Calculated properties

Task: estimate the DFT (r2SCAN) result for Si: the Si(001) surface with 3 O and 3 H added, structure c5b057.
Answer: ΔE vs. initial structure -3.33 eV